{"formula": "tungsten molybdenum carbide W₄MoC₅", "sg": "C2, #5", "xc": "DFT-r2SCAN", "formation energy [eV per atom]": -0.2}